Calculated properties

When Ag$_{2}$HgS$_{4}$Si [I$\bar{4}$2m] is calculated with HSE06, the theoretical lowest direct band-gap energy E$_{dir}$ is 1.745 eV and the harmonic mean of the directional hole effective masses is 1.070 m0.

We ran r2SCAN on BiGeO$_{5}$Sb [Cm] (+1.6% strain applied along the [001] axis) and found that its energy difference ΔE with respect to the unstrained lattice is 1.371 meV/atom and its uniaxial normal stress (compression negative) is 1.809 GPa.

We ran rVV10 on SbScSe$_{3}$ [P2$_{1}$/m] (+1% strain applied along the [100] axis) and found that its energy difference ΔE with respect to the unstrained lattice is 0.552 meV/atom and its uniaxial normal stress (compression negative) is 0.651 GPa.

We ran WC on L12 Pt$_{3}$Ti (-1% strain applied along the [111] axis) and found that its electronic density of states near the Fermi level (within about 0.2 eV) is 0.435 states/eV per atom and its mean Fermi velocity ⟨v$_{F}$⟩ is 2.516 10⁵ m/s.

We ran PBEsol on AgAl$_{3}$Cu$_{2}$Sc$_{2}$Zr [Amm2] and found that its Debye temperature from elastic wave velocities is 391.4 K.

When Ag$_{2}$PtSc [P4/mmm] (pressurized to 10 GPa) is calculated with PET-OMat-S (machine-learned potential) (remark: without LO-TO splitting), the highest phonon wavenumber at q = 0 (without LO–TO splitting) is 227 cm⁻¹.

When Mg2SSe [R-3m] (-1% biaxial strain in the (0001) plane) is calculated with RS-DDH, the theoretical lowest direct band-gap energy E$_{dir}$ is 3.921 eV.

When BGaTi$_{3}$ [Cmcm] is calculated with r2SCAN+SOC, the electronic density of states near the Fermi level (within about 0.4 eV) is 0.710 states/eV per atom.

We ran HISS+SOC on CaPb2F6 [Immm] (on the lattice of SrPb2F6) and found that its theoretical lowest direct band-gap energy E$_{dir}$ is 6.417 eV.

We ran optB88-vdW on GeSi$_{3}$ [P2/m] and found that its average volume per atom is 21 Å3/atom.

We ran r2SCAN on Ge$_{3}$SeTe$_{2}$ [P3m1] (+2.4% (0001) biaxial strain) and found that its lowest q = 0 optical phonon frequency ν$_{opt}$ (minus sign if imaginary) is 45.88 cm⁻¹.

We ran MS-B86bl on B$_{3}$P$_{2}$Sb [Imm2] and found that its theoretical lowest direct band-gap energy E$_{dir}$ is 0.871 eV.

When IrRhW$_{2}$ [Cmmm] is calculated with RPA@r2SCAN, the ΔE$_{f}$ is -0.2 eV/atom.

When LiBSnO4 [I-4] is calculated with PBEsol, the elastic constant C$_{33}$ is 102.6 GPa, the elastic constant C$_{44}$ is 47.48 GPa, the isotropic Poisson ratio (VRH) is 0.284, the speed of sound (longitudinal, polycrystalline) is 5.629 km s⁻¹, the polycrystalline shear wave velocity is 3.089 km s⁻¹ and the Debye temperature from elastic wave velocities is 459.5 K.

We ran r2SCAN+SOC on Cu$_{2}$HfRh$_{4}$Zr$_{5}$ [I4mm] and found that its electronic density of states near the Fermi level (within about 0.4 eV) is 0.789 states/eV per atom.

When CKN$_{4}$Na$_{3}$Si [Cm] is calculated with r2SCAN, the average volume per atom is 16 Å3/atom.

When AlCdInO$_{4}$ [Imma] is calculated with LDA, the ΔE$_{f}$ is -2.2 eV/atom.

When Ni5Al [Cmmm] (-4.5% uniaxial strain along [001]) is calculated with r2SCAN, the distance from nickel to the furthest atom in its first coordination sphere is 2.550 angstrom and the average transverse strain is 1.864 %.

We ran HSE06 on SnZr$_{2}$ [I4/mmm] (remark: without LO-TO splitting) and found that its highest phonon wavenumber at q = 0 (without LO–TO splitting) is 214 cm⁻¹.

When Ta2MoCo [P4/mmm] is calculated with r2SCAN+rVV10, the ΔE$_{f}$ is -0.1 eV/atom.

When F$_{6}$HgSi [R$\bar{3}$] is calculated with r2SCAN, the Debye temperature from elastic wave velocities is 235.7 K.

When BaSe2S [P-421m] (-1% uniaxial strain along [100]) is calculated with HSE06, the theoretical lowest direct band-gap energy E$_{dir}$ is 1.957 eV, the energy difference ΔE with respect to the unstrained lattice is 0.263 meV/atom and the uniaxial normal stress (compression negative) is -0.297 GPa.

We ran PET-OMat-S (machine-learned potential) on CGe$_{3}$ [P$\bar{4}$m2] and found that its lowest q = 0 optical phonon frequency ν$_{opt}$ (minus sign if imaginary) is 112.5 cm⁻¹.

We ran HSE06 on As$_{2}$CsHg$_{2}$Rb [P$\bar{3}$m1] and found that its ΔE$_{f}$ is -0.4 eV/atom.